Computed values

radium iron oxide Ra3Fe4O9 (Im-3) | r²SCAN+U | bulk modulus 92 GPa
Mn3Li2Si3O10 (C2/c) | HSE | net magnetic moment 0.00 μB per atom
Sr-Cu-In compound SrCuIn5 (Cmcm) | r²SCAN | density 6.68 g/cm³ | energy above competing phases 33 meV/atom | cohesive energy 2.81 eV/atom | states at Fermi level 0.31 per eV per atom
lanthanum cobalt carbide La4CoC3 (Pm-3m) | r²SCAN | largest atomic moment 0.72 μB | magnetisation 0.21 T | size of the spin polarisation at Fermi level 95 % | lead of parallel spins over the best other order 13 meV per magnetic atom
cadmium gallium zirconium oxide CdGa2ZrO6 (C2/c) | r²SCAN | volume 12.7 Å³ per atom
Sr-Hf-Pt-Au compound SrHfPtAu2 (Cmcm) | r²SCAN | formation energy -0.84 eV per atom
SbI2Cl (Pnma) | HSE | calculated least direct gap 3.22 eV
ScPtAs (F-43m), (111) surface | r²SCAN | surface energy 1.58 J/m²